{"compound": "gas-phase reaction Sb(N(CH3)2)3 + N2H4 → Sb(N(CH3)2)2(NH2NH) + HN(CH3)2", "method": "ωB97X-D3(BJ)", "new Sb–N bond length in the first product [angstrom]": 2.02, "MBO of the newly formed Sb–N bond in product 1": 0.98, "charge on Sb in the first product from Hirshfeld population analysis [e]": 0.46, "H–N internuclear separation for the new bond in the second-listed product [angstrom]": 1.01, "BO_Mayer(H–N) of the new bond in product 2": 0.98}
{"compound": "clean W(110)", "system": "one impact of a neutral 25 eV H atom, 0 K slab, normal-incidence trajectory whose line lies 0.87 Å from one W at the top and 0.84 Å from another W 2.1 Å under the top, taken at the projectile's force maximum", "method": "RPBE on r²SCAN geometries", "remark": "not checked against measurements; one trajectory, not a mean; leaves out the loss to the electrons, which may be larger", "potential energy with respect to the substrate at rest and the projectile at infinite separation [eV]": 21.22}
{"compound": "amorphous indium zinc oxide with an atomic In:Zn ratio of 2:1", "system": "In atom (bonded to 5 O at 2.11 to 2.30 Å), pristine, quenched model 3", "method": "LAK on r²SCAN geometries", "remark": "such values missed their lab check, which had only other elements; a learned potential made the glass", "¹¹⁵In NQCC (C_Q) [MHz]": -66}
{"compound": "amorphous indium gallium oxide with an atomic In:Ga ratio of 1:1", "system": "Ga atom (bonded to 5 O; 2.78 Å from the defect) at interstitial H (charge +1; as a hydroxyl; nearest metals Ga at 2.5 Å, In at 2.7 Å, In at 2.7 Å, Ga at 2.8 Å and In at 3.1 Å)", "method": "r²SCAN", "remark": "not checked against measurements; a learned potential made the glass; without the cell's charged background, about 0.2 eV higher per unit of positive charge; with the core hole its sign may differ", "initial-state Ga 1s binding energy relative to the average for gallium in the defect-free film [eV]": -0.10, "Ga 1s binding energy shift without final-state effects, relative to the same atom in the absence of the defect [eV]": -0.01}
{"compound": "rutile GeO2", "space_group": "P42/mnm", "system": "F on O's site next to N on O's site, charge 0, C2v symmetry, atom: the defect's F, with 3 Ge as neighbours", "method": "r²SCAN", "highest local vibrational mode (LVM) frequency with only this atom allowed to move [1/cm]": 455, "Einstein wavenumber along the intermediate principal axis (all other atoms fixed) [1/cm]": 318, "Einstein wavenumber along the softest principal axis (all other atoms fixed) [1/cm]": 259}
{"compound": "Ti2AlC", "space_group": "P63/mmc", "system": "MAX-phase structure, in tension along [0001], other stresses relaxed", "method": "r²SCAN", "smallest titanium–aluminum separation at maximum stress between atoms that were neighbours at zero strain [angstrom]": 3.43, "maximum Ti–Al bond length at peak stress (bonds as defined in the unstrained crystal) [angstrom]": 3.43, "smallest titanium–carbon separation at maximum stress between atoms that were neighbours at zero strain [angstrom]": 2.12, "maximum Ti–C bond length at peak stress (bonds as defined in the unstrained crystal) [angstrom]": 2.12, "min. Al-Al distance at max. stress (neighbors defined at zero strain) [angstrom]": 2.98, "length of the longest original Al–Al bond at the stress maximum [angstrom]": 2.98}
{"compound": "gas-phase oxidative addition Ru(dmbd)(CO)2 + GeH4 → RuH(GeH3)(dmbd)(CO)2", "system": "dmbd: 2,3-dimethylbutadiene", "method": "ωB97X-D3(BJ)", "Hirshfeld atomic charge on ruthenium in reactant 1 [e]": 0.30, "length of the germanium–hydrogen bond that reacts in the second reactant [angstrom]": 1.53, "second-reactant Mayer bond order for the Ge–H bond that undergoes reaction": 0.96, "germanium partial charge in reactant 2 (Hirshfeld scheme) [e]": 0.24}
{"compound": "TiBr adsorbate on the Al termination of Al3Ti(110) with an existing Al(CH3) adlayer (5.7 Al(CH3) nm⁻²)", "system": "1.4 nm² surface supercell", "method": "rev-vdW-DF2", "remark": "this method missed its lab check on clean surfaces; the layer rearranges into a lower form than its reference; the program warned about an electronic state; the search may have missed a lower arrangement of the layer", "E_ads − E_ads(clean surface), positive if weaker [eV]": -0.70}